Simulation summary

Calculations on Y2Ag2Te (P-6m2, No. 187) (with the lattice vectors of Y2Cu2Te) with DFT-PBEsol (remark: without LO-TO splitting) yield a highest phonon wavenumber at q = 0 (without LO–TO splitting) of 345 cm-1.
With hybrid DFT (HSE06), we obtain for Zn5Pb (R32, No. 155) (remark: without LO-TO splitting) a highest phonon wavenumber at q = 0 (without LO–TO splitting) of 169 cm-1.
Calculations on MgPt5 (Cmmm, No. 65) (+0.75% axial strain in the [100] direction) with DFT (r2SCAN) (remark: without LO-TO splitting) yield a highest phonon wavenumber at q = 0 (without LO–TO splitting) of 288 cm-1.
With DFT-PBEsol, we obtain for BaCaBiBr (R-3m, No. 166) (remark: without LO-TO splitting) a highest phonon wavenumber at q = 0 (without LO–TO splitting) of 169 cm-1.
With DFT-PBEsol, we obtain for Ti2CdN (Cmcm, No. 63) (remark: without LO-TO splitting) a highest phonon wavenumber at q = 0 (without LO–TO splitting) of 629 cm-1.
Calculations on Ca4N2HI (R-3m) with DFT-PBEsol (remark: without LO-TO splitting) yield a highest phonon wavenumber at q = 0 (without LO–TO splitting) of 775 cm-1.
With DFT (r2SCAN), we obtain for InGa2BP4 (R3m, No. 160) (+1% biaxial strain in (0001), no Poisson relaxation) (remark: without LO-TO splitting) a highest phonon wavenumber at q = 0 (without LO–TO splitting) of 720 cm-1.
Calculations on Al6N5P (P31m, No. 157) with PET-OMAD-S (machine-learned potential) (remark: without LO-TO splitting) yield a highest phonon wavenumber at q = 0 (without LO–TO splitting) of 719 cm-1.